[r2SCAN meta-GGA] orthorhombic CdSn₃Te₄ in Cmmm, no. 65: density of states within about 0.4 eV of the Fermi level = 0.164 states/eV per atom, shear modulus (Hill average) = 22.64 GPa, Young's modulus (Hill average) = 58.39 GPa, Poisson's ratio (Hill average) = 0.289, longitudinal speed of sound in a polycrystal = 3.425 km/s, transverse speed of sound in a polycrystal = 1.865 km/s